First-principles data

According to PBE, lanthanum silver oxide (LaAgO2) (space group P63/mmc) has an εs of 12.
At the r2SCAN level, RuPd2NiSi4 (space group Pm) shows a density of electronic states g(E) within roughly 0.2 eV on either side of the Fermi level of 0.238 states/eV per atom.
According to PBE+D3(BJ), zirconium iodide (ZrI4) (space group P2/c) has a V/N of 40 A^3/atom.
At the PBEsol level, lanthanum iron ruthenium silicide (La4FeRu3Si4) (space group I-42m) shows an elastic stiffness c33 of 80.68 GPa and an elastic stiffness c44 of 22.20 GPa.